Calculated properties

Within PET-OMAD-S+D3(BJ) (machine-learned potential), tetragonal BiOBr in P4/nmm (-4.5% isotropic strain within the (001) plane) (remark: doubtful: it relaxed to a cell whose proportions differ from the given one's by over 8%) is found to have an energy difference ΔE with respect to the unstrained lattice of 36.49 meV atom⁻¹ and a direction-averaged in-plane stress σip (positive for tension) of -6.681 GPa.
Within r2SCAN, FeLaSi₃ in I4mm (uniaxially strained by -4.5% along [110]) (remark: doubtful) is found to have an energy difference ΔE with respect to the unstrained lattice of 21.68 meV atom⁻¹.
Within Buckingham (force field), anatase TiO2 in I41/amd (-3% biaxial strain in the (001) plane, other dimensions held) is found to have an energy difference ΔE with respect to the unstrained lattice of 38.23 meV atom⁻¹ and a direction-averaged in-plane stress σip (positive for tension) of -19.74 GPa.
Within r2SCAN+rVV10, ordered Sn₀.₅Ge₀.₅Se₀.₅Te₀.₅ in Pm (+3% isotropic strain within the (001) plane) is found to have an energy difference ΔE with respect to the unstrained lattice of 10.13 meV atom⁻¹ and a direction-averaged in-plane stress σip (positive for tension) of 1.886 GPa.
Within r2SCAN+D3(BJ), PtHf₃Se₈ in P1 (-3% biaxial strain parallel to (001), zero out-of-plane strain) is found to have an energy difference ΔE with respect to the unstrained lattice of 14.75 meV atom⁻¹ and a direction-averaged in-plane stress σip (positive for tension) of -3.431 GPa.
Within PET-OMAD-S+D3(BJ) (machine-learned potential), SbAs₃Se₆ in P2₁/m (uniaxially strained by +0.8% along [100]) is found to have an energy difference ΔE with respect to the unstrained lattice of 0.238 meV atom⁻¹ and a σ (uniaxial, tension positive) of 0.421 GPa.
Cu₄CdCaO₆ in Pmm2 (+0.5% isotropic strain within the (001) plane) was studied in PET-MAD-S 1.6 (machine-learned potential), where its energy difference ΔE with respect to the unstrained lattice equals 0.372 meV atom⁻¹ and its direction-averaged in-plane stress σip (positive for tension) equals 0.995 GPa.
ordered PbS₀.₂Te₀.₄Se₀.₄ in Imm2 (uniaxially strained by +1% along [010]) was studied in GFN1-xTB (tight binding), where its energy difference ΔE with respect to the unstrained lattice equals 2.267 meV atom⁻¹ and its σ (uniaxial, tension positive) equals 2.642 GPa.
TiAlLaO₅ in C2/c (+3% biaxial strain parallel to (001), zero out-of-plane strain) was studied in PBEsol, where its energy difference ΔE with respect to the unstrained lattice equals 19.70 meV atom⁻¹ and its direction-averaged in-plane stress σip (positive for tension) equals 8.270 GPa.
Ir₃Se₂Te₄ in C2/m (uniaxially strained by -0.75% along [100]) was studied in PET-OMat-S (machine-learned potential), where its energy difference ΔE with respect to the unstrained lattice equals 0.551 meV atom⁻¹ and its σ (uniaxial, tension positive) equals -1.021 GPa.
Within PBEsol, Sn₃Ge₃Se₅Te in P4mm (-0.8% isotropic strain within the (001) plane) is found to have an energy difference ΔE with respect to the unstrained lattice of 1.802 meV atom⁻¹ and a direction-averaged in-plane stress σip (positive for tension) of -1.353 GPa.
Within r2SCAN, Bi₂CdK₂Rb₂ in R-3m (+1% isotropic strain within the (10-10) plane) is found to have an energy difference ΔE with respect to the unstrained lattice of 0.662 meV atom⁻¹ and a direction-averaged in-plane stress σip (positive for tension) of 0.249 GPa.
Within PET-MAD-S 1.6 (machine-learned potential), Ag₂BaAs₂ in I4/mmm (uniaxially strained by +0.8% along [001]) is found to have an energy difference ΔE with respect to the unstrained lattice of 0.255 meV atom⁻¹ and a σ (uniaxial, tension positive) of 0.458 GPa.
Within PET-OMat-S (machine-learned potential), MnFe5Al6 in P4/mmm (+2.25% shear strain between [110] and [001]) is found to have an energy difference ΔE with respect to the unstrained lattice of 2.503 meV atom⁻¹ and a shear stress of 2.949 GPa.
Within PBEsol, β-PbO₂ (+1% biaxial strain parallel to (110), zero out-of-plane strain) is found to have an energy difference ΔE with respect to the unstrained lattice of 3.107 meV atom⁻¹ and a direction-averaged in-plane stress σip (positive for tension) of 3.562 GPa.
NbZnAgO₄ in I-4 (-1.5% isotropic strain within the (001) plane) was studied in SG4, where its energy difference ΔE with respect to the unstrained lattice equals 0.891 meV atom⁻¹ and its direction-averaged in-plane stress σip (positive for tension) equals -0.467 GPa.
K₄Na₂SbBi in P-6m2 (-3.6% strain along the [1-100] axis, no transverse cell relaxation) was studied in PBEsol, where its energy difference ΔE with respect to the unstrained lattice equals 5.604 meV atom⁻¹ and its σ (uniaxial, tension positive) equals -1.284 GPa.
Ag2GeS3 in Cmc21 (-2.4% uniaxial strain along [010]) was studied in SOGGA, where its energy difference ΔE with respect to the unstrained lattice equals 1.825 meV atom⁻¹ and its σ (uniaxial, tension positive) equals -1.107 GPa.
Ru₃V in P6₃/mmc (under +1.8% shear between [0001] and [11-20]) was studied in PET-OMat-S (machine-learned potential), where its energy difference ΔE with respect to the unstrained lattice equals 1.149 meV atom⁻¹ and its shear stress equals 1.422 GPa.
Within PET-OMat-S (machine-learned potential), monoclinic Ga₂S₃ in Cc (+2.4% isotropic strain within the (001) plane) is found to have an energy difference ΔE with respect to the unstrained lattice of 4.428 meV atom⁻¹ and a direction-averaged in-plane stress σip (positive for tension) of 1.283 GPa.
HfPdCu in I4mm (-1.5% biaxial strain in the (110) plane) was studied in SevenNet-l3i5 (machine-learned potential), where its energy difference ΔE with respect to the unstrained lattice equals 6.816 meV atom⁻¹ and its direction-averaged in-plane stress σip (positive for tension) equals -4.779 GPa.
Hg₂CdS₂Se in R3m (-2.25% isotropic strain within the (0001) plane) was studied in Stillinger-Weber (force field), where its energy difference ΔE with respect to the unstrained lattice equals 9.701 meV atom⁻¹ and its direction-averaged in-plane stress σip (positive for tension) equals -2.716 GPa.
ordered Mg₀.₂₅Cd₀.₂₅Zn₀.₂₅Hg₀.₂₅Te in Pmm2 (uniaxially strained by -1% along [010]) was studied in PET-MAD-S 1.6 (machine-learned potential), where its energy difference ΔE with respect to the unstrained lattice equals 0.467 meV atom⁻¹ and its σ (uniaxial, tension positive) equals -0.450 GPa.
Ga₂Ir₃Sr in P6/mmm (under +1.12% shear between [1-100] and [11-20]) was studied in r2SCAN, where its energy difference ΔE with respect to the unstrained lattice equals 0.592 meV atom⁻¹ and its shear stress equals 0.938 GPa.
Within LDA, Zn₂MgO₃ in I-4m2 (+2% biaxial strain parallel to (110), zero out-of-plane strain) is found to have an energy difference ΔE with respect to the unstrained lattice of 8.473 meV atom⁻¹ and a direction-averaged in-plane stress σip (positive for tension) of 5.588 GPa.
InGa5AsSb5 in P3m1 (+2.4% uniaxial strain along [0001], other dimensions held) was studied in AM05, where its energy difference ΔE with respect to the unstrained lattice equals 4.870 meV atom⁻¹ and its σ (uniaxial, tension positive) equals 2.351 GPa.
ordered In₀.₆₂₅Ga₀.₂₅Al₀.₁₂₅N in P3m1 (under +3.38% shear between [1-100] and [11-20]) was studied in r2SCAN, where its energy difference ΔE with respect to the unstrained lattice equals 3.452 meV atom⁻¹ and its shear stress equals 2.347 GPa.
Within r2SCAN, Al₅Cu₃Ag₂ in Cm (-2.4% biaxial strain parallel to (100), zero out-of-plane strain) (remark: doubtful) is found to have an energy difference ΔE with respect to the unstrained lattice of 15.74 meV atom⁻¹.
NbZr₅C₅ in C2/m (uniaxially strained by -0.75% along [001]) was studied in PET-OMAD-S (machine-learned potential), where its energy difference ΔE with respect to the unstrained lattice equals 0.694 meV atom⁻¹ and its σ (uniaxial, tension positive) equals -2.198 GPa.
Within SCAN+rVV10, SiGe₄C₃ in I-42m (+3% isotropic strain within the (100) plane) is found to have an energy difference ΔE with respect to the unstrained lattice of 21.83 meV atom⁻¹ and a direction-averaged in-plane stress σip (positive for tension) of 7.986 GPa.
Within PBEsol, argyrodite Li₆PO₅Br (+1% isotropic strain within the (001) plane) is found to have an energy difference ΔE with respect to the unstrained lattice of 0.529 meV atom⁻¹ and a direction-averaged in-plane stress σip (positive for tension) of 1.097 GPa.
Ni₈Fe₃Mn in Fmmm (under +1.5% shear between [001] and [010]) was studied in MACE-MPA-0 (machine-learned potential), where its energy difference ΔE with respect to the unstrained lattice equals 1.051 meV atom⁻¹ and its shear stress equals 2.000 GPa.